We ran vdW-DF2 on tetragonal Ca2CuO2F2 (space group I4/mmm) and found that its average DOS within approximately ±0.2 eV of the Fermi level is 0.114 states/eV per atom.
We ran optB88-vdW on tetragonal YB2C2 (space group P4/mbm) and found that its average DOS within approximately ±0.2 eV of the Fermi level is 0.182 states/eV per atom.
When tetragonal Ir2ZnAl (space group P4/mmm) is calculated with HISS+SOC, the average DOS within approximately ±0.2 eV of the Fermi level is 0.173 states/eV per atom.
When cubic NbO (niobium monoxide) (space group Pm-3m) (uniaxial strain ε = +1% along [111]) is calculated with r²SCAN, the average DOS within approximately ±0.2 eV of the Fermi level is 0.336 states/eV per atom, the direction-averaged ωp is 5.320 eV, the intraband plasma energy for polarisation parallel to the basal plane is 5.327 eV, the unscreened plasma frequency along c is 5.306 eV, the direction-averaged resistivity scaling figure of merit (ρ0λ) is 11.28 10⁻¹⁶ Ω m² and the ab-plane ρ × λ is 11.31 10⁻¹⁶ Ω m².